HSE06 predicts that an Au_Hf center in ordered Hf0.5Zr0.5O2 [Pc] (μ_tot(q = -4) = 1 μB, μ_tot(q = -5) = 0 μB, q = -4 in a metastable atomic configuration) (remark: one charge is never the lowest (negative U); it has rearranged away from the named sites; an unsure charge correction) has a trap level Et − Ev (-5/-4) of 3.67 eV and a trap depth Ec − Et (-5/-4) of 1.95 eV.
r2SCAN predicts that Lu_Hf-Lu_Hf in monoclinic HfO2 [P21/c] (spin-polarized, total moment 1 μB at charge state +1 and 0 μB at charge state 0) (remark: one charge would lose its carrier to a band; the host itself traps this carrier about as well; this method missed its lab check) has a trap level Et − Ev (0/+1) of -0.06 eV and a trap depth Ec − Et (0/+1) of 4.65 eV.
G0W0 from r2SCAN + r2SCAN relaxation energies gives an Au_Nb center in B-Nb2O5 (remark: spin-orbit coupling matters here, and is left out; less sure for a partly filled d or f shell; a charge may not be stable; the host's gap is unsure; not converged with the cell's size; not checked against measurements) a trap level Et − Ev (-3/-2) of 3.03 eV and a trap level Et − Ev (-4/-3) of 3.03 eV.
HSE06 predicts that a Mg_i center in zircon-type ZrSiO4 (remark: the carriers may be the host's own; a lower state may be missing; a charge may not be stable; the host's gap may be too narrow; this method missed its lab check) has a trap level Et − Ev (+1/+2) of 5.25 eV, a trap depth Ec − Et (+1/+2) of 1.21 eV, a trap level Et − Ev (0/+1) of 5.37 eV and a trap depth Ec − Et (0/+1) of 1.09 eV.
HSE06 gives a Re_Al center in MgAl2O4 spinel (remark: spin-orbit coupling matters here, and is left out; less sure for a partly filled d or f shell; a charge may not be stable; the host's gap may be too narrow) a trap level Et − Ev (-2/-1) of 6.89 eV and a trap depth Ec − Et (-2/-1) of 0.30 eV.
HSE06 gives interstitial C in Mg3CdTe4 [P-43m] (an ordered alloy) (remark: a lower state may be missing; spin-orbit coupling matters here, and is left out; a charge may not be stable; the host's gap may be too narrow; this method missed its lab check) a trap level Et − Ev (+2/+3) of 0.23 eV, a trap depth Ec − Et (+2/+3) of 2.52 eV, a trap level Et − Ev (+1/+2) of 0.23 eV and a trap depth Ec − Et (+1/+2) of 2.52 eV.
G0W0 from r2SCAN + r2SCAN relaxation energies predicts that Er on B's site in cubic BAs [F-43m] (remark: not converged with the cell's size; not checked against measurements; 4f levels left out) has a trap level Et − Ev (+1/+2) of 0.35 eV and a trap level Et − Ev (0/+1) of 0.50 eV.
r2SCAN gives N_Ge-V_Ge in diamond-cubic Ge (lowest-energy configuration for each charge state) (remark: the spin is unsure) a trap level Et − Ev (-1/0) of 0.03 eV, a d(ET − EV)/dp, 0/-1 level of 0 meV/GPa and a pressure coefficient of the (0/-1) transition level relative to the conduction band, as depth below the CBM of 47 meV/GPa.
HSE06 gives Re on Ti's site in tetragonal PbTiO3 [P4mm] (remark: spin-orbit coupling matters here, and is left out; less sure for a partly filled d or f shell; the host's gap is unsure) a trap level Et − Ev (+2/+3) of 1.17 eV, a trap depth Ec − Et (+2/+3) of 1.95 eV, a trap level Et − Ev (+1/+2) of 1.67 eV, a trap depth Ec − Et (+1/+2) of 1.45 eV, a trap level Et − Ev (0/+1) of 1.94 eV and a trap depth Ec − Et (0/+1) of 1.18 eV.
r2SCAN gives O interstitial defect in amorphous InGaZnO4, cooling rate = 270 K/ps (at a site where it rests at charge 0 as a peroxide ion, with O bonded to Ga at 2.05 Å, and O bonded to Zn at 1.98 Å, In at 2.28 Å, In at 2.29 Å) (remark: a learned potential made the glass; not checked against measurements, and a related check on crystals missed; one site in one model) a trap level Et − Ev (-2/0) of 0.39 eV.
DD-r2SCAN predicts that Zn on Al's site next to a vacancy of N in wurtzite AlN [P63mc] (net spin 0 μB at charge +2 and 1 μB at charge +1) has a trap level Et − Ev (+1/+2) of 1.85 eV and a trap depth Ec − Et (+1/+2) of 4.80 eV.
DD-r2SCAN gives a Tc_Al center in α-Al2O3 (spin-polarized, total moment 2 μB at charge state +2 and 3 μB at charge state +1) a trap level Et − Ev (+1/+2) of 1.64 eV and a trap depth Ec − Et (+1/+2) of 8.51 eV.
HISS predicts that a Bi_Y center in bixbyite Y2O3 (on Y bonded to 6 O at 2.28 Å on average, magnetization 0 μB per cell at charge 0 and 1 μB per cell at charge -1) (remark: one charge is never the lowest (negative U); this method missed its lab check) has a trap level Et − Ev (-1/0) of 5.40 eV and a trap depth Ec − Et (-1/0) of 1.03 eV.
HSE06 gives As on Ga's site next to Be on Ga's site in zinc-blende GaAs [F-43m] (in its lowest form at each charge) a trap level Et − Ev (-1/0) of 1.06 eV, a d(ET − EV)/dp, 0/-1 level of 23 meV/GPa and a pressure coefficient of the (0/-1) transition level relative to the conduction band, as depth below the CBM of 95 meV/GPa.
DD-RSH-CAM gives an Au_i center in alpha-GeTe [R3m] (remark: a lower state may be missing; spin-orbit coupling matters here, and is left out; less sure for a partly filled d or f shell; this method missed its lab check) a trap level Et − Ev (-1/+1) of 0.35 eV and a trap depth Ec − Et (-1/+1) of 0.19 eV.
DD-r2SCAN predicts that Zn on Ti's site in rutile TiO2 [P42/mnm] (net spin 1 μB at charge -1 and 0 μB at charge -2) (remark: one charge is never the lowest (negative U); depends on the cell's size; the host itself traps this carrier about as well) has a trap level Et − Ev (-2/-1) of 0.39 eV and a trap depth Ec − Et (-2/-1) of 3.09 eV.